Q: What does PBEsol on r2SCAN geometries give for K at an Ta site in a-Ta₄N₅ (avg. over sites) (remark: not checked against measurements; a learned potential made the glass)?
A: The substitution energy (against bulk K and bulk Ta) is 2.53 eV.

Task: estimate the r2SCAN+rVV10 result for the reaction O-H* + HfCp(NMe2)3 → O-Hf(C5H5)(NMe2)2* + HNMe2 (HfCp(NMe2)3 = (cyclopentadienyl)tris(dimethylamido)hafnium) at a full inhibitor layer of butylamine (bound by BuNH2 + OH* → C4H10N* + H2O; 4.2 per nm²) on amorphous HfO₂ with 6.7 OH/nm² (lateral cell area: 1.19 nm²) (remark: not checked against measurements; a surface atom is drawn up, over an unknown barrier; one patch of a glass that a learned potential made; the separated products may be too high).
Answer: reaction energy (from the separated reactants to the separated products) 1.76 eV

Task: estimate the r2SCAN+rVV10 result for InCl3 adsorbed on bare TiN(100) (coverage 0.86 per nm², intact) (remark: this method missed its lab check; partly dissociated, with a bond stretched by over 18%; counts from the monomer, though the vapour can be largely dimers).
Answer: adsorption energy (negative if bound) -4.27 eV

Task: estimate the DD-PBE0 on HSE06 geometries result for the Fe–In complex (Feᵢ–In_Si) in Si (charge 0, spin 3/2, about C2v symmetry, nucleus: Si with 4 Si at 2.35 to 2.39 Å and 1 Fe at 2.81 Å, 2.81 Å from the atom with the most spin).
Answer: net spin on the atom (in its Voronoi cell) -0.016 electrons

Q: What does harmonic transition-state theory on RPBE//rev-vdW-DF2 give for the elementary step CCHCHC* → CHCHC* + C* on C54-TiSi₂(131) with Si/Ti termination (indexed with a < b < c) (remark: the surface itself rearranges; the saddle has no imaginary mode on a rigid slab; the barrier may be too low, as DFT didn't follow the whole path)?
A: The log10 of the backward rate constant in s⁻¹ (300 °C, per site at unit coverages) is 2.6.

Task: estimate the r2SCAN+rVV10 result for one NO molecule in amorphous-phase Si₄O₅N₂ (at the diffusion bottleneck of one model cell, within a ring of 8 silicon, 3 nitrogen and 5 oxygen atoms, centred 1.97 Å from the nearest atom of the undistorted glass, with a closest contact of 2.41 Å between O and O) (remark: not checked against measurements; a learned potential made the glass; the search can miss sites where the gas takes an electron or reacts; a structure isn't fully relaxed).
Answer: barrier to diffusion (highest point of the easiest path through the glass, relative to the lowest site) 0.96 eV

Q: What does ωB97M-V//ωB97X-D3(BJ) give for the gas-phase silylation reaction ZrCl₄ + SiHCl₃ → Zr(SiCl₃)Cl₃ + HCl (remark: not checked against measurements)?
A: The reaction enthalpy at 298 K is 188.3 kJ/mol, the Gibbs energy of reaction at 100 °C and 1 bar is 189.9 kJ/mol, the Gibbs energy of reaction at 200 °C and 1 bar is 191.1 kJ/mol, the Gibbs energy of reaction at 300 °C and 1 bar is 192.4 kJ/mol and the Gibbs energy of reaction at 400 °C and 1 bar is 193.7 kJ/mol.

Q: What does LAK on r2SCAN geometries give for a Ga atom (bonded to 4 O; 3.13 Å from the defect) at an O vacancy holding one H (charge +1; as H on metal; the missing O was bonded to 1 In and 2 Ga; nearest metals Zn at 2.0 Å, In at 2.3 Å, Ga at 2.7 Å, Ga at 3.1 Å and Ga at 3.4 Å) in amorphous multicomponent oxide with In, Ga and Zn cations in a mole ratio of 1:4:1 (remark: such values missed their lab check; a learned potential made the glass; includes a lasting rearrangement of the glass)?
A: The quadrupole coupling C_Q of ⁷¹Ga is 13.4 MHz.

Q: What does ωB97X-D3(BJ) give for the gas-phase ligand exchange RhCl3 + Zn(C2H5)2 → Rh(C2H5)Cl2 + Zn(C2H5)Cl?
A: The Zn-Cl distance (new bond in the second product) is 2.11 Å, the Zn-Cl Mayer bond order (new bond in the second product) is 1.02 and the Hirshfeld charge on the Zn in the second product is 0.50 e.

Task: estimate the r2SCAN+rVV10 result for the reaction HCl(g) → Cl(surface) + 1/2 H2(g) on Cl/Cu(110) with 8.4 Cl atoms nm⁻² adsorbed on the originally clean surface (lateral cell area of 0.72 nm²) (remark: this method missed its lab check).
Answer: mean reaction energy (from zero up to this coverage) -1.37 eV

Task: estimate the r2SCAN + Boltzmann transport with a constant relaxation time result for Sc3P2 (Pnma) (r2SCAN structure, axes b < a < c) (remark: this method missed its lab check on Hall coefficients for a constant mean free path; the mean Hall coefficient's sign depends on the scattering that is assumed; so anisotropic that a polycrystal's value can lie far from the mean).
Answer: ordinary weak-field Hall coefficient at 295 K (negative if electron-like) (field along a) 0.208 ×10⁻¹⁰ m³/C, ordinary weak-field Hall coefficient at 295 K (negative if electron-like) (field along b) 3.38 ×10⁻¹⁰ m³/C, ordinary weak-field Hall coefficient at 295 K (negative if electron-like) (field along c) -1.53 ×10⁻¹⁰ m³/C and ordinary weak-field Hall coefficient at 295 K (negative if electron-like) (averaged over directions) 0.689 ×10⁻¹⁰ m³/C

Q: What does rev-vdW-DF2//r2SCAN+rVV10 give for the reaction Ru(tmm)(CO)3 → Ru(tmm)(CO)2* + CO (Ru(tmm)(CO)3 = tricarbonyl(trimethylenemethane)ruthenium) at a full inhibitor layer of butylphosphonic acid (bound by BuPO3H2 + OH* → PC4H10O3* + H2O; 3.4 per nm²) on amorphous SiO2 with 4.1 OH per nm² (1.45 nm² cell) (remark: not checked against measurements; from a constrained structure, not a true saddle; one patch of a glass that a learned potential made; the slab has a lower form)?
A: The transition-state energy (relative to the separated reactants) is 3.37 eV, the activation barrier (from the adsorbed state) is 4.03 eV and the shift of the transition-state energy by the inhibitor (inhibited less uninhibited surface, each at its best site) is 2.29 eV.

Task: estimate the r2SCAN+rVV10//rev-vdW-DF2 result for the reaction cyclo[CCCHCHCH]* → CCHCHCHC* on Al/Ir-terminated IrAl(110) (remark: not checked against measurements).
Answer: reaction energy (each species adsorbed separately) -0.40 eV

Q: What does rev-vdW-DF2 give for SiH3N(C(CH3)(NCH3))(CH3) adsorbed on Sc/Si-terminated ScSi(010) (axes c < a < b) (remark: this method missed its lab check on binding energies)?
A: The harmonic free energy of adsorption at 10 Pa (200 °C) is -0.82 eV, the harmonic free energy of adsorption at 10 Pa (300 °C) is -0.50 eV and the harmonic free energy of adsorption at 10 Pa (400 °C) is -0.17 eV.

Task: estimate the HSE06 ΔSCF result for an Al atom (bonded to 6 O at 1.86 to 2.15 Å; 3.0 Å into the amorphous Al2O3 from the interface) in a stack of Al₂O₃/As-terminated In₀.₅Ga₀.₅As(001) (remark: atoms' shifts narrowly missed their lab check; one small model of the interface; the alloy is an ordered stand-in; the frozen core made Al's shifts 12% off in test molecules).
Answer: core-level Al 2p binding-energy shift (relative to the mean line inside the amorphous Al2O3) -0.19 eV

Task: estimate the harmonic transition-state theory on optB88-vdW//rev-vdW-DF2 result for the elementary step COOH* + * → CO₂* + H* on TaSi₂(101̄2) with Si termination (remark: the same calculation in rev-vdW-DF2 missed its lab check on barriers).
Answer: log10 of the forward rate constant in s⁻¹ (200 °C) 7.3, log10 of the forward rate constant in s⁻¹ (300 °C) 8.3 and log10 of the forward rate constant in s⁻¹ (400 °C) 9.0

Task: estimate the HSE06 result for an O atom (bonded to 1 H at 0.97 Å, 1 Al at 1.88 Å and 1 Zn at 1.92 Å; bonded to the added H; 0.3 Å into the amorphous Al2O3 from the interface) at an O vacancy with added 2 H (charge +4; 0.3 Å into the amorphous InGaZn4O7 from the interface) in a stack of amorphous InGaZn₄O₇ with an amorphous Al₂O₃ overlayer (remark: one small model of the interface; includes a wider rearrangement of the stack; atoms move off their sites; the passivant doesn't stay bonded at the defect).
Answer: intrinsic-atomic-orbital (IAO) charge of O (ground state) -0.91 e

Q: What does rev-vdW-DF2 give for P2(ads) on CoSi₂(111) with Si termination (remark: some starts fell apart, so it may be short-lived)?
A: The shortest bond from adsorbate P to surface Co is 2.36 Å, the shortest bond from adsorbate P to surface Si is 2.36 Å and the P-P bond length within the adsorbate is 2.34 Å.

Q: What does r2SCAN+rVV10 give for cation-deficient wurtzite Zn₀.₆₇Mg₀.₃₃O with 2.08% of cation sites vacant to compensate Zr on 2.08% of cation sites (zero external stress, random alloy modelled by one Zn₃₀Mg₁₆ZrO₄₈ SQS)?
A: The density is 4.732 g/cm³, the effective polar phonon frequency (perpendicular to c) is 437 cm-1 and the effective polar phonon frequency (along c) is 354 cm-1.

Q: What does RPBE + a wind-force scattering model give for the exchange of a host Cu atom with a neighboring Cu vacancy in orthorhombic Cu₃Al (Pmmn) (2.57 Å hop from Cu 2b to Cu 4e, jump vector (0, -0.25, 0.5) in fractional coordinates, a < b) (remark: the same calculation in r2SCAN missed its lab check)?
A: The electron-wind coefficient K, the wind's effective charge times the resistivity (negative if pushed along the electron flow) (current along the jump) is -121 μΩ cm.

Q: What does optB88-vdW//r2SCAN+rVV10 give for the reaction [C5HF6O2]* + Mo(CO)6 → [C5HF6O2]Mo(CO)5* + CO at a full inhibitor layer of hexafluoroacetylacetone (enol) (bound by Hhfac + NH2* → C5HO2F6* + NH3; 1.7 per nm²) on amorphous Si3N4 with 4.3 NH2 and 4.3 NH per nm² (1.16 nm² cell) (remark: not checked against measurements; its edge-sharing tetrahedra may be unusually reactive; one patch of a glass that a learned potential made; the slab has a lower form)?
A: The transition-state energy (relative to the separated reactants) is 1.04 eV, the activation barrier (from the adsorbed state) is 1.68 eV, the reaction energy (from the separated reactants to the adsorbed products) is 0.52 eV and the reaction energy (from the separated reactants to the separated products) is 0.71 eV.

Q: What does HSE06 on r2SCAN geometries give for a Ga atom (neighbours O at 1.82, 1.83 and 1.85 Å; H at 1.63 Å; nearest metal Zn at 2.70 Å; 1.63 Å from the defect) at an O vacancy holding two H (charge +2; as one H on metal and a hydroxyl; the missing O was bonded to 1 In, 1 Ga and 1 Zn; nearest metals Zn at 1.9 Å, Ga at 2.0 Å, In at 2.5 Å, Ga at 2.7 Å and Ga at 3.1 Å) in InGaZnO₄ with an amorphous structure (remark: such values missed their lab check; a learned potential made the glass)?
A: The quadrupole coupling C_Q of ⁷¹Ga is -13.3 MHz and the field-gradient asymmetry η is 0.36.

Q: What does HSE06 on r2SCAN geometries give for an O atom (bonded to 2 In and 2 Zn; 2.75 Å from the defect) at interstitial H (charge -1; as H on metal; nearest metals In at 1.9 Å, In at 1.9 Å, In at 2.4 Å, Zn at 2.7 Å and In at 3.0 Å) in amorphous In-Ga-Zn oxide (In:Ga:Zn = 10:1:1) (remark: such values missed their lab check; a learned potential made the glass; usually not the lowest form at this charge)?
A: The quadrupole coupling C_Q of ¹⁷O is 1.65 MHz.

Task: estimate the GGA-PBEsol result for wurtzite Al0.67Sc0.33N with Ga on 8.33% of the cation sites ((0001) film at +2% biaxial strain, one quasi-random Al28Sc16Ga4N48 cell, lowest unconstrained path found for polarization reversal in 48 formula units) (remark: not checked against measurements).
Answer: switching barrier 53.5 meV per formula unit

Q: What does GGA-PBEsol give for vacancy-mediated Ag diffusion on the Rh sublattice in Rh (path: the lowest for long-range travel) (remark: this method missed its lab check)?
A: The lowest principal value of the saddle's elastic dipole less the ground state's orientation average (positive if it expands the crystal) is -1.4 eV, the middle principal value of the saddle's elastic dipole less the ground state's orientation average (positive if it expands the crystal) is 2.4 eV and the highest principal value of the saddle's elastic dipole less the ground state's orientation average (positive if it expands the crystal) is 14.2 eV.

Task: estimate the LAK on r2SCAN geometries result for a Ga atom (neighbours O at 1.81, 1.86 and 1.87 Å; nearest metal Ga at 2.88 Å; 1.53 Å from the defect) with the most spin in its sphere at an O vacancy (charge +1; the missing O was bonded to 2 Ga and 1 Zn; nearest metals Ga at 1.5 Å, Ga at 1.8 Å, Zn at 2.0 Å, In at 3.2 Å and Zn at 3.2 Å) in amorphous In-Ga-Zn oxide (In:Ga:Zn = 1:1:2) (remark: not checked against measurements; a learned potential made the glass; the structure isn't a minimum in HSE06; the isotropic part lacks core polarization; this form is never the stable one in HSE06).
Answer: isotropic ⁶⁹Ga hyperfine coupling 1202 MHz, principal ⁶⁹Ga hyperfine value (smallest in size) 1129 MHz, principal ⁶⁹Ga hyperfine value (middle in size) 1129 MHz and principal ⁶⁹Ga hyperfine value (largest in size) 1349 MHz

Q: What does scalar-relativistic LDA give for an isolated system of one neutral beryllium atom and one neutral cadmium atom (most stable electronic state found, E = 0 for the dissociated atoms) (remark: not checked against measurements)?
A: The interaction energy (1.5 Å apart) is 5.842 eV, the interaction energy (1.6 Å apart) is 4.086 eV, the interaction energy (1.8 Å apart) is 1.778 eV, the interaction energy (2 Å apart) is 0.594 eV, the interaction energy (2.2 Å apart) is 0.015 eV and the interaction energy (2.4 Å apart) is -0.241 eV.

Q: What does r2SCAN-D4/SMD//B3LYP-D4 with no outer waters give for the aqueous conversion of [Mn(C2H4NO2)(H2O)4]⁺ (octahedral, sextet, ligand bound by 1 amine N and 1 carboxyl O) to [Mn(C2H4NO2)(H2O)3]⁺ (trigonal bipyramidal, sextet, ligand bound by 1 amine N and 1 carboxyl O) (balanced by liquid water; ligand, in any protonation state: glycinate) (remark: not checked against measurements)?
A: The standard Gibbs energy change at 25 °C is 12.3 kJ/mol.

Q: What does r²SCAN give for the H–C complex (Hᵢ–C_O) in monoclinic HfZrO₄ (Pc) (+3 charge state, polar o-phase, Hf and Zr ordered on alternate (001) planes, O site with O–Zr = 2.04–2.16 Å (×2) and O–Hf = 2.13 Å (×1))?
A: The Bader charge of O (mean over 2 atoms 1.9 Å from the defect's centre) is -1.23 e, the Bader charge of Zr (one atom 2.3 Å from the defect's centre) is 2.63 e, the Bader charge of Hf (one atom 2.5 Å from the defect's centre) is 2.55 e, the Bader charge of O (one atom 2.5 Å from the defect's centre) is -1.35 e, the Bader charge of O (one atom 2.6 Å from the defect's centre) is -1.31 e and the Bader charge of O (mean over 2 atoms 2.8 Å from the defect's centre) is -1.34 e.

Q: What does r2SCAN+rVV10 give for bis(diethylamino)silane adsorbed on Ru (0001), bare (lateral cell area: 1.57 nm²)?
A: The molecular adsorption energy (negative if bound) is -1.57 eV.

Q: What does LAK on r2SCAN geometries give for 3C-SiC (space group F-43m) with 0.926% of the C atoms replaced by Te (4.5×10²⁰ cm⁻³) (periodic neutral impurities, r2SCAN lattice of the undoped host, spin-orbit coupling neglected) (remark: the same calculation in HSE06 missed its lab check)?
A: The computed change in the band gap (undoped host with as many electrons in jellium) is -0.030 eV, the optical effective mass (undoped host with as many electrons in jellium) is 0.356 m_e and the unscreened plasma energy (undoped host with as many electrons in jellium) is 1.86 eV.

Q: What does LDA give for polar orthorhombic (Pca21) ZrO2 with Mn on 6.25% of the cation sites and compensating vacancies on 3.12% of the O sites (stress-free, one quasi-random Zr30Mn2O62 cell, uniform polarization reversal with oxygen crossing the cation planes, through Pbcm) (remark: not checked against measurements)?
A: The switching barrier is 119.9 meV per formula unit, the energy of the reversed state relative to the start, with the dopants left in place is 0.2 meV per formula unit and the spontaneous polarization (half the charge switched along c) is 64.4 μC/cm².